First-principles data

Formula	System	Functional	Remark	Initial-state In 1s core-level binding energy shift relative to the In average in the defect-free film [eV]	Initial-state In 1s core-level binding energy shift relative to the same atom in the defect-free structure [eV]
amorphous InGaZnO4 of low density (4.75 g/cm³)	In atom (with a share of the trapped electrons; neighbours O at 2.06, 2.08 and 2.15 Å; nearest metal In at 2.77 Å; 2.06 Å from the defect) at an O vacancy holding one H (charge -1; as H on metal; the missing O was bonded to 2 In and 1 Zn; nearest metals In at 2.1 Å, In at 2.1 Å, Zn at 2.2 Å, Zn at 2.7 Å and Zn at 3.6 Å)	r2SCAN	not checked against measurements; a learned potential made the glass; metals trap two of the electrons, and in HSE06 such forms are almost never as stable as charge +1; without the cell's charged background, about 0.2 eV higher per unit of positive charge; with the core hole its sign may differ	0.33	0.01